Relaxed structures from a DFT study of Se on N's site at the threading edge (a-type) dislocation in GaN (P63mc)

They can include metastable forms and reference structures, such as a clean host or a free molecule. Learned potentials proposed many of the starting structures, and made any amorphous part.

The defect in the dipole's cell (Ga340N339Se, charge +1), relaxed in r2SCAN:
680
Lattice="27.1075 0 -0.0001 1.6682 27.6389 -0.0003 0 0 10.3674" pbc="T T T"
Ga 16.289 0.153 0.003
Ga 19.629 0.188 0.004
Ga 12.916 0.296 0.002
Ga 23.049 0.376 0.003
Ga 9.513 0.513 0
Ga 26.448 0.551 0.001
Ga 2.733 0.715 -0.001
Ga 6.106 0.757 0.002
Ga 4.362 3.506 0.002
Ga 11.791 8.572 -0.001
Ga 22.586 11.243 -0.001
Ga 25.434 17.192 0.003
Ga 1.372 17.353 0
Ga 15.201 19.767 0.005
Ga 12.212 19.984 0.003
Ga 9.141 20.124 0
Ga 26.931 20.075 0.002
Ga 2.905 20.171 0.001
Ga 6.027 20.188 -0.001
Ga 17.571 22.336 0.017
Ga 14.212 22.609 -0.001
Ga 10.929 22.807 -0.001
Ga 25.143 22.795 0.007
Ga 4.46 22.934 -0.001
Ga 7.687 22.914 -0.001
Ga 28.339 22.867 0.002
Ga 19.622 25.019 0.02
Ga 16.174 25.156 0.01
Ga 23.151 25.321 0.018
Ga 12.763 25.386 0.004
Ga 26.545 25.487 0.003
Ga 2.777 25.608 0
Ga 9.396 25.591 0.001
Ga 6.093 25.669 0
Ga 22.421 16.678 0.128
Ga 24.029 20.098 0.123
Ga 22.056 22.691 0.109
Ga 20.347 19.943 0.178
N 9.947 5.88 1.942
N 5.522 6.605 1.941
N 14.876 8.436 1.945
N 17.989 8.375 1.944
N 21.113 8.415 1.944
N 11.796 8.585 1.946
N 24.214 8.552 1.942
N 8.759 8.757 1.94
N 27.25 8.774 1.934
N 3.029 9.103 1.89
N 5.982 9.321 1.862
N 16.461 11.176 1.935
N 19.523 11.154 1.936
N 13.432 11.331 1.938
N 22.575 11.272 1.938
N 10.435 11.532 1.937
N 25.572 11.508 1.937
N 1.427 11.772 1.921
N 7.537 11.875 1.913
N 4.429 11.965 1.904
N 17.986 13.9 1.924
N 21.02 13.964 1.927
N 14.985 14.063 1.931
N 12.009 14.3 1.936
N 23.989 14.252 1.938
N 26.978 14.483 1.935
N 9.053 14.555 1.93
N 2.895 14.657 1.927
N 5.989 14.671 1.926
N 19.485 16.591 1.886
N 16.517 16.758 1.919
N 13.576 17.057 1.935
N 25.414 17.206 1.938
N 10.591 17.277 1.937
N 1.351 17.371 1.94
N 4.445 17.436 1.936
N 7.538 17.405 1.937
N 18.028 19.41 1.862
N 15.21 19.791 1.937
N 12.213 19.999 1.942
N 9.139 20.132 1.944
N 26.86 20.071 1.943
N 2.88 20.171 1.946
N 6.018 20.192 1.944
N 21.848 22.52 1.916
N 16.294 0.123 1.971
N 19.628 0.151 1.97
N 12.922 0.261 1.968
N 23.041 0.33 1.963
N 9.515 0.475 1.966
N 26.441 0.508 1.961
N 2.729 0.683 1.967
N 6.109 0.734 1.975
N 14.677 2.9 1.963
N 17.965 2.862 1.961
N 21.269 2.916 1.96
N 11.34 3.043 1.964
N 24.63 3.067 1.958
N 0.913 3.249 1.962
N 7.917 3.289 1.96
N 4.365 3.475 1.979
N 16.376 5.619 1.953
N 19.595 5.617 1.953
N 13.167 5.709 1.954
N 22.838 5.698 1.953
N 26.114 5.861 1.953
N 2.307 6.093 1.958
N 22.399 16.98 2.008
N 20.629 19.791 2.047
N 23.793 19.941 2.006
N 17.574 22.314 1.981
N 14.205 22.597 1.959
N 25.081 22.71 1.952
N 10.925 22.796 1.956
N 28.319 22.843 1.954
N 4.451 22.921 1.954
N 7.683 22.905 1.955
N 19.629 24.977 1.989
N 16.183 25.116 1.978
N 23.124 25.247 1.973
N 12.764 25.356 1.966
N 26.527 25.431 1.96
N 2.769 25.578 1.96
N 6.09 25.648 1.963
N 9.399 25.57 1.965
Ga 4.57 8.253 2.549
Ga 16.314 1.983 2.593
Ga 19.622 2.009 2.592
Ga 12.981 2.105 2.595
Ga 22.985 2.164 2.592
Ga 9.608 2.291 2.606
Ga 26.368 2.34 2.593
Ga 2.679 2.533 2.595
Ga 6.108 2.607 2.606
Ga 14.749 4.745 2.593
Ga 17.983 4.707 2.591
Ga 21.234 4.76 2.59
Ga 11.527 4.876 2.599
Ga 24.521 4.9 2.588
Ga 0.73 5.082 2.585
Ga 4.142 5.343 2.59
Ga 13.289 7.549 2.595
Ga 16.414 7.458 2.592
Ga 19.562 7.455 2.591
Ga 22.707 7.534 2.591
Ga 10.206 7.708 2.603
Ga 25.818 7.687 2.59
Ga 1.739 7.891 2.586
Ga 7.125 7.975 2.618
Ga 17.985 10.203 2.59
Ga 21.081 10.243 2.591
Ga 14.903 10.269 2.591
Ga 11.868 10.426 2.591
Ga 24.145 10.384 2.591
Ga 8.859 10.632 2.584
Ga 27.149 10.611 2.585
Ga 2.992 10.899 2.575
Ga 5.959 11.054 2.564
Ga 16.443 12.993 2.587
Ga 19.515 12.967 2.59
Ga 22.579 13.093 2.592
Ga 13.429 13.163 2.587
Ga 25.561 13.345 2.59
Ga 10.447 13.383 2.584
Ga 1.437 13.588 2.584
Ga 7.495 13.672 2.585
Ga 4.445 13.752 2.582
Ga 17.959 15.694 2.581
Ga 21.015 15.757 2.61
Ga 14.961 15.883 2.584
Ga 12.011 16.144 2.585
Ga 24.001 16.086 2.61
Ga 26.99 16.308 2.59
Ga 9.031 16.374 2.588
Ga 2.917 16.468 2.588
Ga 5.986 16.485 2.587
Ga 19.451 18.34 2.55
Ga 16.52 18.562 2.578
Ga 13.637 18.897 2.592
Ga 22.27 18.908 2.563
Ga 25.383 19.026 2.608
Ga 10.636 19.108 2.591
Ga 1.347 19.196 2.594
Ga 7.564 19.231 2.589
Ga 4.457 19.26 2.589
Ga 18.87 20.979 2.643
Ga 15.742 21.566 2.591
Ga 12.496 21.813 2.587
Ga 23.469 21.775 2.588
Ga 26.736 21.9 2.588
Ga 2.852 22.002 2.589
Ga 6.061 22.022 2.588
Ga 9.271 21.959 2.588
Ga 17.85 24.161 2.605
Ga 21.436 24.249 2.584
Ga 14.401 24.419 2.594
Ga 24.882 24.532 2.588
Ga 11.029 24.628 2.591
Ga 7.724 24.742 2.59
Ga 28.239 24.674 2.589
Ga 4.444 24.758 2.59
Ga 19.631 26.869 2.596
Ga 16.244 26.972 2.595
Ga 23.045 27.074 2.592
Ga 12.84 27.188 2.597
Ga 26.454 27.259 2.593
Ga 2.736 27.417 2.592
Ga 9.428 27.416 2.595
Ga 6.094 27.499 2.592
Ga 8.451 4.956 2.712
N 17.984 4.716 4.546
N 14.751 4.754 4.547
N 21.233 4.774 4.545
N 11.515 4.894 4.548
N 24.512 4.916 4.543
N 0.712 5.094 4.544
N 8.29 5.09 4.532
N 13.29 7.54 4.538
N 16.414 7.456 4.538
N 19.561 7.455 4.537
N 22.702 7.533 4.534
N 10.213 7.691 4.535
N 25.802 7.677 4.529
N 1.706 7.868 4.517
N 7.138 7.873 4.533
N 4.533 8.23 4.46
N 17.984 10.197 4.531
N 21.085 10.238 4.531
N 14.896 10.255 4.531
N 11.861 10.406 4.531
N 24.151 10.371 4.53
N 8.849 10.594 4.529
N 27.151 10.593 4.524
N 2.989 10.887 4.499
N 5.95 11.05 4.474
N 16.434 12.979 4.522
N 19.523 12.961 4.525
N 13.415 13.143 4.526
N 22.596 13.08 4.527
N 25.571 13.331 4.531
N 10.431 13.357 4.528
N 1.445 13.576 4.52
N 4.446 13.74 4.508
N 7.48 13.654 4.514
N 17.958 15.678 4.507
N 21.044 15.743 4.52
N 14.952 15.866 4.517
N 12.001 16.121 4.529
N 24.003 16.074 4.537
N 26.993 16.298 4.533
N 9.02 16.357 4.526
N 2.919 16.458 4.525
N 5.981 16.475 4.524
N 19.467 18.311 4.455
N 16.528 18.544 4.497
N 13.65 18.878 4.532
N 22.291 18.869 4.524
N 25.371 19.02 4.538
N 10.641 19.094 4.535
N 1.34 19.19 4.538
N 7.564 19.223 4.535
N 4.454 19.256 4.535
N 23.491 21.758 4.532
N 26.725 21.898 4.546
N 2.846 22.006 4.545
N 6.061 22.026 4.545
N 9.277 21.963 4.547
N 16.315 2 4.557
N 19.626 2.027 4.555
N 12.978 2.13 4.556
N 22.982 2.191 4.55
N 9.592 2.336 4.563
N 26.362 2.368 4.552
N 2.679 2.563 4.564
N 6.113 2.638 4.576
N 4.112 5.347 4.559
N 18.975 21.037 4.561
N 15.789 21.573 4.561
N 12.513 21.816 4.551
N 17.859 24.179 4.58
N 21.432 24.305 4.553
N 14.41 24.441 4.562
N 11.032 24.648 4.556
N 24.876 24.551 4.554
N 28.234 24.691 4.551
N 4.443 24.774 4.552
N 7.725 24.756 4.553
N 19.633 26.885 4.569
N 16.244 26.997 4.564
N 23.042 27.107 4.555
N 12.839 27.219 4.559
N 26.45 27.288 4.553
N 2.735 27.443 4.556
N 9.427 27.443 4.562
N 6.095 27.521 4.56
Ga 5.96 9.294 5.131
Ga 22.404 16.951 5.112
Ga 20.605 19.687 5.113
Ga 23.785 19.93 5.116
Ga 16.29 0.152 5.186
Ga 19.629 0.185 5.188
Ga 12.916 0.294 5.186
Ga 23.046 0.369 5.187
Ga 9.513 0.512 5.184
Ga 26.443 0.544 5.184
Ga 2.731 0.713 5.183
Ga 6.105 0.756 5.185
Ga 14.675 2.92 5.182
Ga 17.966 2.881 5.182
Ga 21.271 2.942 5.181
Ga 11.336 3.07 5.177
Ga 24.629 3.097 5.18
Ga 0.908 3.279 5.18
Ga 7.918 3.354 5.177
Ga 4.361 3.505 5.186
Ga 16.377 5.625 5.18
Ga 19.595 5.625 5.179
Ga 13.165 5.711 5.177
Ga 22.836 5.708 5.176
Ga 9.913 5.876 5.163
Ga 26.105 5.87 5.172
Ga 2.281 6.104 5.17
Ga 5.476 6.673 5.175
Ga 14.872 8.428 5.182
Ga 17.987 8.37 5.181
Ga 21.113 8.409 5.181
Ga 24.214 8.539 5.18
Ga 11.791 8.572 5.183
Ga 8.736 8.72 5.18
Ga 27.244 8.753 5.177
Ga 3.03 9.082 5.155
Ga 19.524 11.141 5.182
Ga 16.451 11.162 5.182
Ga 13.418 11.312 5.18
Ga 22.585 11.253 5.182
Ga 10.418 11.505 5.176
Ga 25.585 11.483 5.177
Ga 1.439 11.752 5.172
Ga 7.514 11.845 5.17
Ga 4.433 11.943 5.165
Ga 17.977 13.883 5.18
Ga 21.031 13.941 5.187
Ga 14.968 14.042 5.178
Ga 24.006 14.221 5.186
Ga 11.99 14.273 5.177
Ga 9.032 14.529 5.178
Ga 26.998 14.461 5.18
Ga 2.909 14.639 5.176
Ga 5.985 14.655 5.174
Ga 19.48 16.587 5.182
Ga 16.51 16.736 5.171
Ga 13.563 17.03 5.179
Ga 25.432 17.185 5.198
Ga 10.579 17.254 5.181
Ga 1.365 17.355 5.183
Ga 4.449 17.425 5.18
Ga 7.533 17.39 5.18
Ga 18.063 19.375 5.177
Ga 15.234 19.767 5.183
Ga 12.225 19.982 5.185
Ga 9.144 20.123 5.184
Ga 26.863 20.065 5.193
Ga 2.884 20.168 5.183
Ga 6.022 20.188 5.182
Ga 17.602 22.321 5.194
Ga 14.219 22.607 5.184
Ga 25.09 22.734 5.194
Ga 10.93 22.805 5.183
Ga 4.454 22.931 5.182
Ga 7.686 22.913 5.183
Ga 28.32 22.857 5.184
Ga 19.62 25.018 5.203
Ga 16.177 25.151 5.193
Ga 23.142 25.301 5.197
Ga 12.764 25.385 5.188
Ga 26.531 25.465 5.186
Ga 2.772 25.603 5.183
Ga 9.396 25.59 5.185
Ga 6.091 25.667 5.183
Ga 21.992 22.66 5.325
N 5.982 9.321 7.046
N 20.628 19.764 7.024
N 23.042 0.331 7.147
N 9.515 0.474 7.149
N 26.442 0.508 7.144
N 14.677 2.9 7.146
N 17.965 2.862 7.144
N 21.269 2.917 7.144
N 11.34 3.043 7.147
N 24.631 3.068 7.142
N 0.913 3.249 7.146
N 7.917 3.289 7.143
N 16.376 5.62 7.137
N 19.595 5.617 7.137
N 13.167 5.709 7.137
N 22.838 5.699 7.137
N 9.947 5.88 7.126
N 26.114 5.862 7.137
N 2.307 6.093 7.142
N 5.522 6.605 7.125
N 14.876 8.437 7.128
N 17.989 8.376 7.128
N 21.113 8.416 7.127
N 11.796 8.585 7.129
N 24.214 8.553 7.126
N 8.759 8.757 7.124
N 27.25 8.775 7.118
N 3.029 9.104 7.074
N 16.461 11.178 7.12
N 19.524 11.157 7.119
N 13.432 11.33 7.122
N 22.574 11.274 7.121
N 10.435 11.533 7.12
N 25.571 11.51 7.12
N 1.426 11.774 7.106
N 7.537 11.875 7.097
N 4.429 11.965 7.088
N 17.986 13.905 7.108
N 21.021 13.973 7.115
N 14.984 14.062 7.114
N 12.01 14.3 7.12
N 23.986 14.258 7.128
N 26.978 14.486 7.119
N 9.053 14.555 7.113
N 2.895 14.657 7.11
N 5.989 14.671 7.11
N 19.486 16.611 7.096
N 16.516 16.754 7.096
N 22.403 16.986 7.052
N 13.576 17.057 7.121
N 25.411 17.215 7.14
N 10.591 17.277 7.121
N 1.35 17.37 7.123
N 4.444 17.436 7.12
N 7.538 17.405 7.12
N 18.034 19.407 7.086
N 15.21 19.793 7.114
N 23.804 19.947 7.05
N 12.213 19.999 7.124
N 9.139 20.132 7.127
N 26.858 20.073 7.133
N 2.88 20.171 7.127
N 6.018 20.192 7.127
N 21.842 22.514 7.146
N 14.211 22.596 7.144
N 25.08 22.709 7.137
N 10.927 22.795 7.14
N 28.32 22.844 7.135
N 4.452 22.921 7.137
N 7.683 22.905 7.138
N 12.765 25.355 7.15
N 26.527 25.431 7.142
N 2.769 25.578 7.143
N 6.09 25.648 7.146
N 9.399 25.569 7.148
N 16.294 0.124 7.155
N 19.629 0.152 7.154
N 12.922 0.261 7.152
N 2.729 0.683 7.151
N 6.109 0.734 7.158
N 4.365 3.475 7.163
N 17.589 22.315 7.162
N 19.633 24.978 7.174
N 16.185 25.115 7.162
N 23.125 25.25 7.152
Ga 22.272 18.899 7.359
Ga 4.57 8.253 7.733
Ga 5.959 11.054 7.748
Ga 16.512 18.555 7.747
Ga 23.486 21.743 7.746
Ga 16.314 1.984 7.776
Ga 19.622 2.009 7.776
Ga 12.981 2.105 7.778
Ga 22.985 2.165 7.775
Ga 9.609 2.291 7.789
Ga 26.368 2.34 7.776
Ga 2.68 2.534 7.779
Ga 6.108 2.607 7.789
Ga 14.75 4.746 7.776
Ga 17.983 4.708 7.775
Ga 21.234 4.761 7.773
Ga 11.527 4.876 7.782
Ga 24.521 4.901 7.772
Ga 0.73 5.082 7.769
Ga 4.141 5.343 7.774
Ga 13.289 7.549 7.778
Ga 16.414 7.459 7.775
Ga 19.562 7.455 7.774
Ga 22.707 7.535 7.774
Ga 10.206 7.708 7.787
Ga 25.818 7.688 7.773
Ga 1.738 7.892 7.769
Ga 7.125 7.975 7.802
Ga 17.986 10.204 7.773
Ga 21.08 10.245 7.774
Ga 14.904 10.269 7.775
Ga 11.868 10.426 7.775
Ga 24.145 10.386 7.773
Ga 8.859 10.632 7.768
Ga 27.148 10.612 7.767
Ga 2.992 10.9 7.759
Ga 16.444 12.995 7.771
Ga 19.516 12.972 7.769
Ga 22.578 13.095 7.774
Ga 13.429 13.163 7.77
Ga 25.561 13.349 7.766
Ga 10.447 13.383 7.767
Ga 1.436 13.59 7.767
Ga 7.495 13.672 7.768
Ga 4.445 13.752 7.765
Ga 17.96 15.7 7.769
Ga 21.046 15.782 7.753
Ga 14.962 15.881 7.766
Ga 12.011 16.144 7.769
Ga 23.97 16.105 7.759
Ga 26.987 16.312 7.776
Ga 9.031 16.374 7.771
Ga 2.916 16.467 7.771
Ga 5.986 16.485 7.77
Ga 19.483 18.372 7.755
Ga 13.637 18.9 7.773
Ga 10.636 19.108 7.773
Ga 25.355 19.052 7.767
Ga 1.345 19.195 7.769
Ga 7.564 19.231 7.772
Ga 4.456 19.261 7.771
Ga 18.923 20.989 7.756
Ga 15.752 21.561 7.771
Ga 12.498 21.813 7.769
Ga 26.739 21.903 7.767
Ga 2.853 22.001 7.77
Ga 6.062 22.022 7.771
Ga 9.272 21.959 7.771
Ga 17.854 24.161 7.786
Ga 21.445 24.259 7.772
Ga 14.403 24.418 7.777
Ga 24.881 24.532 7.764
Ga 11.03 24.628 7.774
Ga 7.725 24.742 7.774
Ga 28.24 24.675 7.771
Ga 4.444 24.758 7.772
Ga 19.632 26.869 7.779
Ga 16.245 26.971 7.778
Ga 23.046 27.075 7.773
Ga 12.841 27.188 7.78
Ga 26.454 27.259 7.774
Ga 2.736 27.417 7.774
Ga 9.428 27.416 7.778
Ga 6.094 27.499 7.775
Ga 8.451 4.956 7.896
N 4.533 8.23 9.644
N 16.314 2 9.741
N 19.625 2.029 9.738
N 12.978 2.131 9.739
N 22.983 2.196 9.733
N 9.591 2.336 9.746
N 26.365 2.373 9.735
N 2.68 2.565 9.747
N 17.984 4.716 9.73
N 14.75 4.754 9.731
N 21.233 4.774 9.729
N 11.514 4.894 9.731
N 24.513 4.918 9.726
N 0.713 5.095 9.728
N 8.289 5.09 9.716
N 4.113 5.347 9.742
N 13.29 7.54 9.722
N 16.413 7.454 9.721
N 19.56 7.454 9.72
N 22.702 7.532 9.718
N 10.213 7.691 9.719
N 25.803 7.676 9.712
N 1.708 7.867 9.7
N 7.138 7.872 9.717
N 17.98 10.191 9.713
N 21.084 10.234 9.715
N 14.895 10.255 9.714
N 11.86 10.404 9.714
N 24.153 10.367 9.713
N 8.849 10.594 9.713
N 27.157 10.587 9.707
N 2.99 10.887 9.683
N 5.951 11.049 9.657
N 19.508 12.944 9.704
N 16.433 12.98 9.706
N 13.411 13.139 9.709
N 22.595 13.07 9.712
N 25.591 13.312 9.708
N 10.43 13.356 9.712
N 1.449 13.576 9.703
N 4.448 13.739 9.692
N 7.48 13.654 9.697
N 17.958 15.685 9.692
N 21.026 15.707 9.689
N 14.943 15.857 9.701
N 24.016 16.04 9.714
N 11.997 16.119 9.712
N 26.995 16.299 9.717
N 9.019 16.356 9.71
N 2.923 16.456 9.708
N 5.982 16.474 9.707
N 19.461 18.373 9.68
N 16.46 18.517 9.664
N 13.629 18.878 9.714
Se 22.252 18.909 9.693
N 25.424 19.047 9.723
N 10.633 19.093 9.718
N 1.376 19.185 9.715
N 7.565 19.223 9.717
N 4.466 19.255 9.717
N 18.925 21.058 9.724
N 15.78 21.568 9.745
N 12.509 21.817 9.734
N 23.577 21.802 9.711
N 26.753 21.91 9.729
N 2.857 22.008 9.728
N 6.065 22.027 9.728
N 9.277 21.963 9.73
N 21.446 24.326 9.734
N 14.409 24.442 9.745
N 11.032 24.649 9.74
N 24.892 24.59 9.732
N 28.241 24.699 9.734
N 4.446 24.776 9.735
N 7.726 24.757 9.736
N 16.243 26.999 9.747
N 23.045 27.119 9.737
N 12.838 27.22 9.743
N 26.456 27.303 9.735
N 2.738 27.447 9.739
N 9.427 27.444 9.746
N 6.096 27.522 9.743
N 6.113 2.638 9.759
N 17.855 24.183 9.764
N 19.633 26.886 9.753
Ga 9.912 5.876 10.347
Ga 3.03 9.082 10.338
Ga 5.961 9.294 10.315
Ga 4.435 11.942 10.349
Ga 19.481 16.615 10.343
Ga 17.969 19.355 10.317
Ga 14.675 2.92 10.365
Ga 17.966 2.882 10.366
Ga 21.271 2.943 10.365
Ga 11.336 3.07 10.361
Ga 24.63 3.099 10.364
Ga 0.91 3.281 10.364
Ga 7.918 3.354 10.361
Ga 16.376 5.625 10.364
Ga 19.595 5.625 10.363
Ga 13.165 5.711 10.361
Ga 22.836 5.708 10.36
Ga 26.106 5.869 10.356
Ga 2.283 6.104 10.353
Ga 5.477 6.673 10.358
Ga 14.871 8.428 10.365
Ga 17.985 8.367 10.365
Ga 21.112 8.406 10.364
Ga 24.215 8.536 10.363
Ga 8.736 8.719 10.363
Ga 27.246 8.75 10.361
Ga 19.518 11.13 10.366
Ga 16.451 11.162 10.365
Ga 13.417 11.31 10.364
Ga 10.418 11.504 10.359
Ga 25.592 11.47 10.362
Ga 1.441 11.751 10.355
Ga 7.515 11.844 10.354
Ga 17.976 13.886 10.363
Ga 21.012 13.906 10.365
Ga 14.963 14.036 10.362
Ga 24.031 14.177 10.364
Ga 11.989 14.271 10.36
Ga 9.031 14.528 10.361
Ga 27.003 14.46 10.363
Ga 2.912 14.637 10.36
Ga 5.986 14.654 10.358
Ga 16.497 16.72 10.362
Ga 13.558 17.028 10.361
Ga 10.577 17.254 10.365
Ga 4.452 17.425 10.363
Ga 7.534 17.39 10.364
